Crystal  Case  Functional  Result
aqueous [Hg(SO4)2(H2O)4]²⁻  octahedral, singlet, ligand bound by 2 sulfuryl O; ligand, in any protonation state: sulfate  B3LYP-D4/C-PCM with no outer waters  d(O–H) of the most positively charged hydrogen 0.970 Å; E_ZPE 345.5 kJ/mol; CN_Hg 6
[Ce(C2F3O2)(H2O)8]2+ cation in aqueous media  tricapped trigonal prismatic, doublet, ligand bound by 1 carboxyl O; ligand, in any protonation state: trifluoroacetate  B3LYP-D4/C-PCM with no outer waters  d(O–H) of the most positively charged hydrogen 0.971 Å; E_ZPE 574.6 kJ/mol; CN_Ce 9